First-principles data

r2SCAN+rVV10 gives the reaction NH3(g) + CH3* → NH2* + CH4(g) (exchange with a surface group; the molecule's H atom bonds to the surface group's C atom, and the rest of the molecule stays on the surface) at a surface Ga atom on In-substituted GaN(0001) (one In at the closest equivalent top-layer position with no bond to the reaction site, surface otherwise H-covered) (H coverage of 3/4 monolayer, adjacent Ga-H group, surface supercell of 1.05 nm²) a Bader charge of the reacting Ga atom at the transition state of 1.64 e, a Bader charge of the reacting C atom at the transition state of -0.43 e, a Bader charge of the reacting N atom at the transition state of -1.26 e and a Bader charge of the reacting H atom at the transition state of 0.33 e.
r2SCAN+rVV10 predicts that the reaction H* + H* → H2(g) (recombinative desorption) at two bonded surface atoms (Ga-H and N-H) on otherwise clean GaN(10-10), with one Al atom in the nearest like top site that isn't bonded to the site (lateral cell area of 1.32 nm²) has a Bader charge of the reacting Ga atom at the transition state of 1.64 e and a Bader charge of the reacting N atom at the transition state of -1.60 e.
r2SCAN+rVV10 predicts that the reaction O-GaMe2* → O-Ga(CH2)* + CH4 (hydrogen transfer between ligands; following O-H* + GaMe3 → O-GaMe2* + CH4; the grafted Ga is bonded to one O and one OH of the surface) on hydroxylated α-cristobalite SiO2(101) with 4.9 single silanols per nm² (lateral cell area of 1.63 nm²) has a Bader charge of the reacting Ga atom at the transition state of 1.58 e and a Bader charge of the reacting H atom at the transition state of 0.26 e.
r2SCAN+rVV10 predicts that the reaction C2H5* + H* → C2H6(g) (recombinative desorption) at an adatom and the nearest rest atom (N-C2H5 and Ga-H) on otherwise H-covered GaN(0001)-2×2 with N adatoms (1.05 nm² cell) (remark: the reference surface relaxed to a lower form) has a Bader charge of the reacting Ga atom at the transition state of 1.43 e, a Bader charge of the reacting N atom at the transition state of -1.11 e, a Bader charge of the reacting H atom at the transition state of -0.28 e and a Bader charge of the reacting C atom at the transition state of -0.06 e.